## Be$_{2}$TiC$_{2}$ (#164)
r²SCAN results
volume: 8 Å³/atom